Task: estimate the r2SCAN result for an O atom (bonded to 1 In and 2 Ga; 3.32 Å from the defect) at an O vacancy with one H 5.5 Å away (charge +1; as H on metal; the missing O was bonded to 1 In and 2 Ga; the metals nearest to the vacant site are Ga at 1.8 Å, Ga at 2.1 Å, In at 2.3 Å, Ga at 2.8 Å and Ga at 3.3 Å) in amorphous In-Ga-Zn-O (In:Ga:Zn = 2:3:1) (remark: not checked against measurements; a learned potential made the glass; without the cell's charged background, about 0.2 eV higher per unit of positive charge; with the core hole its sign may differ).
Answer: initial-state O 1s binding-energy shift (relative to its element's mean in the defect-free film) -0.07 eV and initial-state O 1s binding-energy shift (relative to the same atom without the defect) 0.00 eV

Q: What does r2SCAN give for an O atom (bonded to 2 In and 2 Ga; 2.89 Å from the defect) at an O vacancy (charge 0; the missing O was bonded to 3 Ga; nearest metals Ga at 1.4 Å, Ga at 1.9 Å, Ga at 2.3 Å, In at 3.4 Å and Ga at 3.7 Å) in amorphous In-Ga oxide (In:Ga = 1:1) (remark: not checked against measurements; a learned potential made the glass; with the core hole its sign may differ)?
A: The initial-state O 1s binding-energy shift (relative to its element's mean in the defect-free film) is 0.06 eV and the initial-state O 1s binding-energy shift (relative to the same atom without the defect) is 0.03 eV.

Q: What does r2SCAN give for an O atom (bonded to 3 Zn; to 1 Ga and 2 Zn without the defect; 3.58 Å from the defect) at an O vacancy (charge +2; the missing O was bonded to 2 Ga and 1 Zn; nearest metals Zn at 1.6 Å, Ga at 2.2 Å, Ga at 2.6 Å, Zn at 3.2 Å and Ga at 3.3 Å) in amorphous GaZnO_x (Ga/Zn = 1/1) (remark: not checked against measurements; a learned potential made the glass; includes a lasting rearrangement of the glass; without the cell's charged background, about 0.2 eV higher per unit of positive charge; with the core hole its sign may differ)?
A: The initial-state O 1s binding-energy shift (relative to its element's mean in the defect-free film) is -0.45 eV and the initial-state O 1s binding-energy shift (relative to the same atom without the defect) is -0.72 eV.

Task: estimate the r2SCAN result for an O atom (bonded to 2 Ga; to 3 Ga without the defect; 1.44 Å from the defect) at interstitial H (charge +1; as a hydroxyl; nearest metals Ga at 2.3 Å, Ga at 2.6 Å, Ga at 2.8 Å, Ga at 2.8 Å and Ga at 2.8 Å) in amorphous InGaO_x (In/Ga = 1/5) (remark: not checked against measurements; a learned potential made the glass; without the cell's charged background, about 0.2 eV higher per unit of positive charge; with the core hole its sign may differ).
Answer: initial-state O 1s binding-energy shift (relative to its element's mean in the defect-free film) 0.23 eV and initial-state O 1s binding-energy shift (relative to the same atom without the defect) 0.15 eV